Computed values

According to r²SCAN on r²SCAN+rVV10 geometries, a surface Hf atom (bonded to 4 F and 4 O; 2.2 Å below the adsorbate-free surface's top heavy atom) beside intact adsorbed SiH3(NiPr2) on monoclinic HfO2(-111) fluorinated to 18.3 F atoms/nm² (adsorbate coverage of 0.76 per nm²) (remark: the surface is metastable, as it has a lower form; a bond of the surface opens) has a Bader charge of Hf (ground state) of 2.73 e.